First-principles data

HgS3Te2Zn4 in No. 160, (11-20) surface plane, 4.1 Å film by GGA-PBEsol → surface energy 0.22 J/m2
ZrNb2N in P4/nmm, (100) surface, 9.8 Å film by r²SCAN → surface energy 2.41 J/m2
AuCu3-type YSn3 in Pm-3m, (111) surface, 10.7 Å film by r²SCAN → surface energy 0.45 J/m2
Cu4Ni4Pt in No. 139, (100) surface plane, 11.4 Å film by GGA-PBEsol (remark: doubtful: a missing or small moment may come from starting with too little spin, or none) → surface energy 2.42 J/m2
MgS2Zn in No. 156, (11-20) surface plane, 7.8 Å film by PET-OMat-S (machine-learned potential) → surface energy 0.42 J/m2
NiPTi in No. 62, (001) surface plane, 3.4 Å film by HSE (remark: doubtful: it includes the strain energy of another functional's geometry) → surface energy 2.39 J/m2
La3Co in Pnma, (100) surface, 10.4 Å film by r²SCAN → surface energy 0.94 J/m2
AgAu4Nb in No. 123, (110) surface plane, 8.1 Å film by r²SCAN+SOC (remark: doubtful: it includes the strain energy of another functional's geometry) → surface energy 1.37 J/m2
Co2NiW in No. 139, (100) surface plane, 3.6 Å film by HSE (remark: doubtful: it includes the strain energy of another functional's geometry) → surface energy 3.31 J/m2
Ge2NY4 in No. 139, (001) surface plane, 22.6 Å film by SevenNet-0 (machine-learned potential) → surface energy 0.56 J/m2
RhCuSe4 in P2/m, (100) surface, 14.4 Å film by PET-OMat-S (machine-learned potential) → surface energy 0.36 J/m2
K2O4U in No. 139, (001) surface plane, 19.8 Å film by SevenNet-0 (machine-learned potential) → surface energy 0.22 J/m2
Au3BiMg2 in No. 123, (101) surface plane, 12.7 Å film by GGA-PBEsol → surface energy 0.98 J/m2
AuSb4Sn5 in No. 139, (100) surface plane, 6.4 Å film by r²SCAN → surface energy 0.48 J/m2
F3Li2Rb in No. 139, (100) surface plane, 5.8 Å film by PET-MAD-S 1.6 (machine-learned potential) → surface energy 0.52 J/m2
AlZn3Zr4 in No. 123, (110) surface plane, 4.3 Å film by r²SCAN+SOC (remark: doubtful: it includes the strain energy of another functional's geometry) → surface energy 1.71 J/m2
GeZr2 in No. 139, (100) surface plane, 7.8 Å film by HSE (remark: doubtful: it includes the strain energy of another functional's geometry) → surface energy 1.94 J/m2
AlCu2Hf in No. 194, (10-10) surface plane, 10.8 Å film by r²SCAN → surface energy 2.48 J/m2
CuPt5 in No. 12, (110) surface plane, 10.7 Å film by GGA-PBEsol → surface energy 2.15 J/m2
GeLi2RaSe4 in No. 121, (100) surface plane, 7.0 Å film by HSE → surface energy 0.34 J/m2
Ge3Zr in No. 63, (001) surface plane, 9.6 Å film by r²SCAN+SOC (remark: doubtful: it includes the strain energy of another functional's geometry) → surface energy 1.06 J/m2
Ni5Si in No. 189, (10-10) surface plane, 14.7 Å film by SevenNet-0 (machine-learned potential) → surface energy 1.86 J/m2
BiNY2 in No. 129, (100) surface plane, 9.0 Å film by GGA-PBEsol → surface energy 1.10 J/m2
F6MgZn2 in No. 162, (10-10) surface plane, 17.7 Å film by PBEsol+U (remark: doubtful: it includes the strain energy of another functional's geometry) → surface energy 0.82 J/m2
Hg2Te5Zn3 in No. 119, (100) surface plane, 4.4 Å film by PET-OMAD-S+D3(BJ) (machine-learned potential) → surface energy 0.44 J/m2
GaAl4N5 in I4/m, (110) surface, 9.1 Å film by vdW-DF3-opt2 (remark: doubtful: it includes the strain energy of another functional's geometry) → surface energy 2.33 J/m2
Ca3Y in No. 129, (001) surface plane, 21.5 Å film by GGA-PBEsol → surface energy 0.52 J/m2
BaMgIn3 in I-4m2, (100) surface, 9.5 Å film by vdW-DF-C09 (remark: doubtful: it includes the strain energy of another functional's geometry) → surface energy 0.90 J/m2
Ca2O7V2 in No. 12, (110) surface plane, 11.2 Å film by HSE → surface energy 0.51 J/m2
Ag2AsS4Tl in No. 23, (010) surface plane, 10.1 Å film by HISS (remark: doubtful: it includes the strain energy of another functional's geometry) → surface energy 0.15 J/m2
fluorite-type BaF2, (110) surface plane, 8.7 Å film by GGA-PBEsol → surface energy 0.44 J/m2 [experimental value: BaF2 (Fm-3m): surface energy = 0.28 J/m² (single crystal, solid-vapour)]
Ca2Mg4Zn in R-3m, (0001) surface, 22.2 Å film by HSE (remark: doubtful: it includes the strain energy of another functional's geometry) → surface energy 0.61 J/m2